DFT results

compound & space group & case & functional & remark & result \\
\hline
tetragonal iridium(IV) oxide & P4$_2$/mnm & Y impurity, rich limits from the elemental reference phases or the onset of spontaneous vacancy formation, neglecting secondary compound phases & DFT-r2SCAN & this method missed its lab check; this route is in doubt & equilibrium activation energy Q for diffusion via Ir vacancies in the Ir-rich limit, measured from its lowest-energy site 8.15 eV; Q (V_Ir mechanism, equilibrium, O-rich, from the most stable site) 5.29 eV \\
orthorhombic iridium monosilicide & Pnma & Y impurity, rich limits from the elemental reference phases or the onset of spontaneous vacancy formation, neglecting secondary compound phases & PBEsol on r2SCAN geometries & the same calculation in r2SCAN missed its lab check; this route is in doubt & equilibrium activation energy Q for diffusion via Ir vacancies in the Ir-rich limit, measured from its lowest-energy site 4.32 eV; Q (V_Ir mechanism, equilibrium, Si-rich, from the most stable site) 2.12 eV \\